{"formula": "electron-impact dissociative attachment of SiCl(OSiH₃) gas forming Si(OSiH₃) and Cl⁻", "xc": "ωB97M-V//ωB97X-D3(BJ)", "remark": "not checked against measurements", "thermochemical threshold energy at 0 K [eV]": 1.18}
{"formula": "the gas-phase dissociative electron attachment e⁻ + TeH(NHMe) → TeH⁻ + NHMe", "xc": "r2SCAN-D4//ωB97X-D3(BJ)", "remark": "not checked against measurements", "thermochemical threshold energy at 0 K [eV]": -0.30}
{"formula": "appearance of I⁺ from gaseous NbI₂ under electron impact (co-products: NbI + 2 e⁻)", "xc": "PBE0-D3(BJ)//ωB97X-D3(BJ)", "remark": "not checked against measurements; includes a large, rough spin-orbit shift", "thermochemical threshold energy at 0 K [eV]": 13.84}
{"formula": "gas-phase dissociative electron attachment e⁻ + SiH2(OMe) → SiH2⁻ + OCH3", "xc": "CCSD(T)//ωB97X-D3(BJ)", "remark": "not checked against measurements", "thermochemical threshold energy at 0 K [eV]": 2.65}
{"formula": "gas-phase dissociative ionization e⁻ + AcOEt → CH3CHOC(O)CH3⁺ + H + 2 e⁻", "case": "parent molecule: ethyl acetate", "xc": "PBE0-D3(BJ)//ωB97X-D3(BJ)", "thermochemical threshold energy at 0 K [eV]": 10.67}
{"formula": "gas-phase dissociative ionization e⁻ + HfCl2(OEt) → HfCl(OEt) + Cl⁺ + 2 e⁻", "xc": "CCSD(T)//ωB97X-D3(BJ)", "remark": "not checked against measurements; the spin-orbit correction may lower a closed shell slightly too much", "thermochemical threshold energy at 0 K [eV]": 17.88}
{"formula": "electron-impact dissociative attachment of MoH₂F gas forming MoH₂ and F⁻", "xc": "B2GP-PLYP-D3(BJ)//ωB97X-D3(BJ)", "remark": "not checked against measurements", "thermochemical threshold energy at 0 K [eV]": 1.85}
{"formula": "the gas-phase dissociative electron attachment e⁻ + SiH2(OH)2 → SiH2(OH) + OH⁻", "xc": "PBE0-D3(BJ)//ωB97X-D3(BJ)", "remark": "not checked against measurements", "thermochemical threshold energy at 0 K [eV]": 3.78}
{"formula": "ionizing electron–GaH(OH) collision in the gas phase that yields the GaH cation, a neutral OH fragment and 2 free electrons", "xc": "PBE0-D3(BJ)//ωB97X-D3(BJ)", "remark": "not checked against measurements", "thermochemical threshold energy at 0 K [eV]": 11.27}
{"formula": "Cl⁻ formation from gaseous HfF₃Cl by electron-induced ion-pair dissociation, leaving HfF₃⁺", "xc": "B2GP-PLYP-D3(BJ)//ωB97X-D3(BJ)", "remark": "not checked against measurements", "thermochemical threshold energy at 0 K [eV]": 9.85}
{"formula": "gas-phase electron-impact dissociative ionization ZrF₃(OH) + e⁻ → OH⁺ + ZrF₃ + 2e⁻", "xc": "PBE0-D3(BJ)//ωB97X-D3(BJ)", "remark": "not checked against measurements", "thermochemical threshold energy at 0 K [eV]": 18.35}
{"formula": "the gas-phase dissociative ionization e⁻ + ZrOCl → ZrCl⁺ + O + 2 e⁻", "xc": "ωB97M-V//ωB97X-D3(BJ)", "remark": "not checked against measurements", "thermochemical threshold energy at 0 K [eV]": 14.30}